Simulation summary

We ran HISS on a neutral strontium vacancy defect (Vac_{Sr}) (site 3 of 3) in strontium bismuth oxide (Sr5Bi3O) (Fmmm) (36-atom cell) and found that its mean density of states in a window of roughly ±0.4 eV centred on E_F is 0.173 states/eV per atom.